{"formula": "VMo₃", "sg": "Fm-3m", "xc": "DFT (r2SCAN)", "states at the Fermi level [per eV per atom]": 0.50}
{"formula": "ScMgSi", "sg": "I4/mmm", "xc": "DFT (r2SCAN)", "states at the Fermi level [per eV per atom]": 0.32}
{"formula": "MgPd7Se2", "sg": "I4/mmm", "xc": "DFT (r2SCAN)", "states at the Fermi level [per eV per atom]": 0.73}
{"formula": "Ni₅PdAl₆", "sg": "Cmmm", "xc": "DFT (r2SCAN)", "states at the Fermi level [per eV per atom]": 0.38}
{"formula": "VCr₂Ge", "sg": "P4₂/mmc", "xc": "DFT (r2SCAN)", "states at the Fermi level [per eV per atom]": 0.49}
{"formula": "Zr₃Ir₂Sn₃", "sg": "P-62m", "xc": "DFT (r2SCAN)", "states at the Fermi level [per eV per atom]": 0.58}
{"formula": "Mn₃Sn₂", "sg": "Pnma", "xc": "DFT (r2SCAN)", "states at the Fermi level [per eV per atom]": 0.58}
{"formula": "BaAuZn₂Al", "sg": "Imm2", "xc": "DFT (r2SCAN)", "states at the Fermi level [per eV per atom]": 0.53}
{"formula": "La₃Cu₂In₃", "sg": "P-62m", "xc": "DFT (r2SCAN)", "states at the Fermi level [per eV per atom]": 0.58}
{"formula": "SrAg₃In", "sg": "Cm", "xc": "DFT (r2SCAN)", "states at the Fermi level [per eV per atom]": 0.38}
{"formula": "Ta4CN", "sg": "C2/m", "xc": "DFT (r2SCAN)", "states at the Fermi level [per eV per atom]": 0.38}
{"formula": "TlBi₂", "sg": "P6/mmm", "xc": "r²SCAN+rVV10", "states at the Fermi level [per eV per atom]": 0.46}